DFT results

formula	space group	case	functional	calculated E_g [eV]
C3 Hf1 Ta2	No. 12	uniaxially strained by +3% along [010], zero transverse strain	PBE	0.00